{"compound": "diffusion of Mn along the (112̄2)[11̄00] symmetric tilt GB in hcp Ru", "method": "DFT-r2SCAN", "remark": "this method missed its lab check", "segregation energy from its most stable site in bulk Ru (negative if bound) [eV]": -0.18}
{"compound": "zirconium diffusion along the CSL heterointerface of Ru(0001) and Ti-terminated TiN(111)", "system": "16:13 coincidence cell, rotation angle 13.9°, TiN strained by 0.3% and 0.3%", "method": "RPBE", "remark": "the same calculation in r2SCAN missed its lab check; an idealized interface", "segregation energy from its most stable site in bulk Ru (negative if bound) [eV]": -0.29}